Calculated properties

According to r2SCAN molecular dynamics, the recoil ejection of F from the surface of Si(100)-(2×1):H surface (one H per dimer atom) after substitution of F for H at 0.8 sites/nm² (one trajectory with 6.766 eV imparted along the outward normal to the topmost atom, F, held to the surface by 1 F-Si bond, 1.18 nm² surface cell at 0 K) has a displacement of F along the outward surface normal after 6.78 fs of 0.53 Å, a displacement of F along the outward surface normal after 14.87 fs of 1.06 Å, a displacement of F along the outward surface normal after 23.87 fs of 1.54 Å, a displacement of F along the outward surface normal after 35.87 fs of 2.04 Å, a displacement of F along the outward surface normal after 49.37 fs of 2.52 Å and a displacement of F along the outward surface normal after 65.87 fs of 3.02 Å.

At the harmonic transition-state theory on optB88-vdW//rev-vdW-DF2 level, the reaction H2* → 2 H* on Si-terminated tetragonal MoSi2(112) precovered with 16.9 F per nm² (surface cell area 1.24 nm²) (remark: the same calculation in rev-vdW-DF2 missed its lab check on clean surfaces' barriers; the barrier may be too high, as the path starts above the reactants' lowest state; the surface itself rearranges; the layer rearranges into a higher form than its reference, and a lower one may exist; may include a further rebuilding of the surface; the saddle is mainly another motion than the bond's breaking) shows a log₁₀ of the reaction probability per gas-surface collision at 300 °C, without blocking by the layer of -12.3.

At the PBEsol level, rutile TiO2 with 2 Ti replaced by Al and 1 oxygen vacancy in a supercell of 16 formula units (film orientation: (110), biaxial strain: +2%, space group: Cm, configuration: lowest in energy found, axes: ideal rutile cell with a ≤ b) (remark: not checked against measurements; the rutile cell can't hold a distortion that may lower it; for one orientation of the dopants) shows a unit cell parameter a of 4.600 Å, a b-axis lattice constant of 4.600 Å, a c-axis lattice constant of 2.992 Å, a formula-unit volume of 31.65 Å^3 and a maximum deviation of the cell angles from 90° of 0.6 °.

At the r2SCAN+rVV10 + harmonic transition-state theory on rescaled r2SCAN geometries and vibrations level, interstitial H diffusion in Hf (space group P63/mmc) (along the slowest axis, only weakly anisotropic, without tunneling correction) (remark: the same calculation in r2SCAN missed its lab check on activation energies) shows a log10 diffusivity (m²/s, T = 100 °C) of -13.0, a log10 diffusivity (m²/s, T = 400 °C) of -10.0, a log10 diffusivity (m²/s, T = 800 °C) of -8.6, a diffusion activation energy Q (from the slope of the Arrhenius plot at 400 °C) of 0.49 eV and a common logarithm of the diffusion frequency factor D₀ in m²/s at 400 °C of -6.3.

At the r2SCAN ΔSCF level, a nearest-neighbor P_Si–F_O pair in quartz (SiO2) (space group P3221) (charge -2, atom: P with 2 O at 1.67 Å and 1 Si at 2.44 Å, part of the defect) (remark: such values missed their lab check, which had only other elements) shows a P 2p core-level binding energy shift relative to substitutional P on the Si site in charge state +1 of -7.38 eV, a P 2p BE shift due to initial-state effects, relative to the P-on-Si defect at q = +1 of -6.72 eV and a core-hole screening contribution to the P 2p binding-energy shift with respect to substitutional P_Si with charge +1 of -0.66 eV.

At the ωB97M-V//ωB97X-D3(BJ) level, the gas-phase dissociative electron attachment e⁻ + YMe2(OH) → YMe(OH)⁻ + CH3 (remark: not checked against measurements) shows a thermochemical reaction threshold ΔE(0 K) of 2.03 eV.

At the r2SCAN level, a Ga atom (neighbours O at 1.85, 1.90, 1.97 and 2.02 Å; H at 1.72 Å; nearest metal Ga at 2.88 Å; 1.72 Å from the defect) at interstitial H (charge -1; as H on metal; nearest metals Ga at 1.7 Å, In at 2.0 Å, In at 2.7 Å, Ga at 3.1 Å and Ga at 3.1 Å) in amorphous InGaZnO4 quenched at 270 K/ps (remark: not checked against measurements; a learned potential made the glass; usually not the lowest form at this charge; without the cell's charged background, about 0.2 eV higher per unit of positive charge; with the core hole its sign may differ) shows a Ga 1s binding energy shift without final-state effects, relative to the Ga average in the defect-free film of 0.41 eV and an initial-state Ga 1s core-level binding energy shift relative to the same atom in the defect-free structure of -0.22 eV.

According to r2SCAN+rVV10, an O atom (bonded to H and C, and to Ni of the surface) of intact adsorbed CF3COOH on bare, unpassivated NiSi(010) (space group No. 62, Pnma setting, b shortest) (surface coverage 0.89 nm⁻²) (remark: the thin slab distorts; the surface is metastable, as it has a lower form; at best metastable, as a reacted form is lower) has a bond length d(O-H) of 0.97 Å, a bond length d(O-C) of 1.45 Å, a bond length between adsorbate O and surface Ni of 2.12 Å and a height relative to the topmost heavy atom of the surface before adsorption of 1.9 Å.

At the RPBE//rev-vdW-DF2 level, CO2 adsorbed on the Ru (10-15) facet (remark: the same calculation in rev-vdW-DF2 missed its lab check) shows an E_ad (negative = bound) of -0.19 eV and a formation energy relative to H2O(g), CH4(g) and H2(g) of 1.83 eV.

According to RPBE//rev-vdW-DF2, CH3F* → CH3* + F* on the N-terminated ε-TaN(10-11) surface (remark: a structure isn't fully relaxed) has an activation energy (E_a) relative to the adsorbed reactant state of 0.32 eV and a transition-state energy relative to the gas-phase reactant of 0.02 eV.

According to BEEF-vdW on rescaled rev-vdW-DF2 geometries, Cl in place of one Ni atom in the top plane of the ferromagnetic Ni(111) surface (Cl relaxes off the site) (remark: the same calculation in rev-vdW-DF2 missed its lab check on pure metals; metastable, as the impurity lies lower away from the site) has a substitutional defect formation energy E_f (Cl source: gaseous HCl − ½ H2, Ni sink: ferromagnetic solid Ni) of -0.33 eV and a segregation energy relative to the equivalent site 4.0 Å below the surface (negative if this site is favored) of -3.47 eV.

At the optB88-vdW//rev-vdW-DF2 level, adsorbed CH3C(CH)OH on the Ru/Si-terminated (110) surface of CsCl-type RuSi (remark: the same calculation in rev-vdW-DF2 missed its lab check) shows a formation energy relative to CH4(g), H2O(g) and H2(g) of 3.05 eV.

According to LC-ωPBE-D3(BJ)/SMD//B3LYP-D4, aqueous-phase Si–O bond scission in the SiO2 model cluster Si(OH)F2-OSiH3 by H2O with the assistance of ethylenediamine (EDA) (associative attack at 1 molar etchant, with 3 more water molecules included explicitly) (remark: this method missed its lab check) has a Gibbs energy of activation at 25 °C taken as the largest increase from the reactants or any preceding minimum on or off the reaction path of 46.3 kJ/mol and a log10 of the Eyring rate constant per bond (s⁻¹) at 25 °C and 1 M etchant of 4.7.

At the transition-state theory on rev-vdW-DF2//r2SCAN+rVV10 level, the reaction Ga (adatom) + Si (top layer) → Ga (top layer) + Si (adatom) (an adatom's exchange into the top layer) on clean Si(001)-(2×1) (2.36 nm² surface cell) (remark: not checked against measurements; a bare dimer is flat rather than buckled in some state) shows a log10 of the rate constant in s⁻¹ at 400 °C of 2.6, a log10 of the rate constant in s⁻¹ at 600 °C of 4.9, a log10 of the rate constant in s⁻¹ at 800 °C of 6.4 and a log10 of the rate constant in s⁻¹ at 1000 °C of 7.4.

At the HSE06 level, Ti on Si's site next to a vacancy of N in β-Si3N4 (space group P63/m) (charge -2, spin 1/2, on the N site with 3 Si at a mean 1.74 Å, about Cs symmetry, nucleus: Si with 3 N at 1.78 to 1.81 Å, 2.57 Å from the atom with the most spin, mean of 2 alike) shows a spin density integrated over the atom's Voronoi cell of 0.022 electrons, a s-orbital spin population in the atom's PAW sphere of -0.008 electrons, a PAW-sphere p spin population of the atom of -0.003 electrons and a d-orbital spin population in the atom's PAW sphere of 0.004 electrons.

According to r2SCAN + harmonic transition-state theory, an O vacancy near the interface of amorphous SiO2 on amorphous InGaZnO4 (model 2) (1.2 Å into the amorphous InGaZnO4 from interface 1, total charge +2, reaction: H in the O vacancy + H on a nearby anion → the vacancy + H2) (remark: one path at one site in one model; only H's modes are counted; no tunnelling; not checked against measurements) has a H/D KIE for the reverse step at 125 °C of 2.1 and a H/D KIE for the reverse step at 400 °C of 1.9.

According to r2SCAN, the Cu-F complex (substitutional Cu and off-center substitutional F on two Al sites) in Al (space group Fm-3m) (supercell of 108 sites, pair distance 4.26 Å, ideal sites 2.82 Å apart, no shared host neighbours, F with 3 neighbouring Al) has a relaxation volume change ΔV_rel on pairing of 0.7 Å^3, a maximum host-atom displacement of 0.17 Å, a Cu Bader charge of -0.87 e, a shortest Cu-Al interatomic distance of 2.72 Å, an off-center displacement of Cu of 0.07 Å and a F Bader charge of -1.05 e.

At the r2SCAN+rVV10 level, one CO molecule in hydrogenated amorphous Si network (H12Si108) in which 10% of the atoms are H (remark: not checked against measurements; a learned potential made the glass; for the intact gas, which may also react with the glass; may be too low, as a cell with no path isn't counted; in some cells the gas is partly an ion, which semilocal DFT favours) shows a median activation energy of permeability for 2 model cells (peak of the lowest-barrier path across the glass, gas-phase reference) of 1.85 eV, a permeation barrier including zero-point energy, from the gas phase to the top of the easiest path through the glass (median over 2 cells) of 1.90 eV, an energy barrier for diffusion along the easiest path through the glass (highest point minus lowest-energy site, median of 2 supercells) of 1.72 eV and a median ZPE-corrected diffusion barrier over 2 cells, from the most stable site to the highest point of the easiest path through the amorphous network of 1.73 eV.

At the HSE06 (partly with r2SCAN force constants) + T-matrix and Boltzmann transport level, the Hf_C defect in 4H-SiC (4H structure, orientationally averaged, 1×10²⁰ neutral defects per cm³, hafnium relaxed away from the hexagonal carbon site, resembling an interstitial-vacancy complex) (remark: the same calculation in r2SCAN missed its lab check; from a small supercell, whose images affect the defect strongly) shows a κ_L (300 K, defect mass perturbation only) of 140 W/(m·K) and a κ_lat at 300 K with the defect modeled as a pure force-constant perturbation of 177 W/(m·K).

According to r2SCAN+rVV10, ZrO2 (polar orthorhombic Pca2₁) doped with Er on 6.25% of the cation sublattice and charge-balanced by vacancies on 1.56% of O sites (zero stress, single Zr30Er2O63 SQS, single domain, axis 1 ∥ long axis, axis 3 ∥ P (fluorite reference)) (remark: not checked against measurements) has an e33 of -1.50 C/m2, an e31 of -1.24 C/m2, an e32 of -1.78 C/m2, an e15 of -0.17 C/m2 and an e24 of 0.71 C/m2.

At the RPBE level, an ordered alloy formed by replacing 1 out of every 8 Al atoms with Sc in AlN (space group P63mc) (wurtzite phase, neutral Al7ScN8 cell with P3m1 symmetry) shows a mean a-axis lattice parameter in terms of the host cell of 3.201 Å and an average lattice parameter c referred to the host unit cell of 5.081 Å.

At the HSE06 level, Mn on Zn's site in wurtzite ZnO (space group P63mc) (charge +1, spin 2, about Cs symmetry, nucleus: Zn with 4 O at 1.95 to 2.00 Å, 3.28 Å from the atom with the most spin) shows a ⁶⁷Zn quadrupolar coupling constant C_Q of 11.2 MHz, an EFG asymmetry (V_xx − V_yy)/V_zz of 0.24, a spin density integrated over the atom's Voronoi cell of 0.005 electrons, a s-orbital spin population in the atom's PAW sphere of 0.001 electrons, a PAW-sphere p spin population of the atom of 0.002 electrons and a d-orbital spin population in the atom's PAW sphere of 0.001 electrons.

At the r2SCAN level, the Si_W defect in W (remark: the same calculation in PBEsol missed its lab check) shows a relaxation volume of -3.2 Å^3, a rate of change of formation energy with (110) in-plane biaxial tensile strain of 77 meV/% and a slope of defect formation energy vs. axial tensile strain, uniaxial stress in the [100] direction of 30 meV/%.

At the PBEsol on r2SCAN geometries level, the intrinsic stacking fault (ISF) on (111) in GaAs (space group F-43m) (stretched by 3% perpendicular to the plane, with the work term for that constant stress included) (remark: not checked against measurements) shows a planar fault energy of 38.1 mJ/m².